Within MACE-MPA-0 (machine-learned potential), LiHfNO in #187 is found to have an E_form of -2.21 eV atom⁻¹.
Mg3BeSTe3 in #160 was studied in PET-OMat-S (machine-learned potential), where its E_form equals -0.82 eV atom⁻¹.
TiRhAs in #189 was studied in TPSS (remark: doubtful: it includes the strain energy of another functional's geometry), where its E_form equals -0.85 eV atom⁻¹.
Within r²SCAN-L, Ti2TaSi3 in Pmmm is found to have an E_form of -0.29 eV atom⁻¹.
Within LDA, CdPb3Se2STe in Cm (remark: doubtful: it includes the strain energy of another functional's geometry) is found to have an E_form of -0.35 eV atom⁻¹.
Within LDA, HfNbC in R3m is found to have an E_form of -0.59 eV atom⁻¹.
Within r2SCAN, Ti2MoSb in #123 is found to have an E_form of -0.37 eV atom⁻¹.
BaSiCl6 in #225 was studied in MS-PBEl, where its E_form equals -1.47 eV atom⁻¹.